{"formula": "orthorhombic MoPd₄Cu", "sg": "Pmmm", "xc": "r²SCAN", "nearest-neighbour Pd–Pd distance [Å]": 2.67, "shortest Pd–Cu distance [Å]": 2.69, "shortest Mo–Pd distance [Å]": 2.70}
{"formula": "orthorhombic ScZrAl₂", "sg": "Pmmm", "xc": "r²SCAN", "Im ε_inter at ħω = 0.5 eV": 53, "Im ε_inter at ħω = 0.75 eV": 46, "Im ε_inter at ħω = 1 eV": 26, "Im ε_inter at ħω = 1.25 eV": 22, "Im ε_inter at ħω = 1.5 eV": 20, "Im ε_inter at ħω = 2 eV": 19}
{"formula": "cubic ordered Zr₀.₅Ti₀.₅Co", "sg": "Fm3̄m", "xc": "r²SCAN", "Zr 4d partial density of states at the Fermi level per eV per Zr atom": 0.57, "Ti 3d partial density of states at the Fermi level per eV per Ti atom": 0.80, "Co 3d partial density of states at the Fermi level per eV per Co atom": 0.20}
{"formula": "MnGe(SO4)3", "sg": "R3c", "xc": "r2SCAN+U", "S 3p electron count per atom (filled states)": 1.2, "barycentre of the filled part of the S 3p band referenced to the valence band edge Ev [eV]": -7.22, "O 2p electron count per atom (filled states)": 4.8, "barycentre of the filled part of the O 2p band referenced to the valence band edge Ev [eV]": -3.95}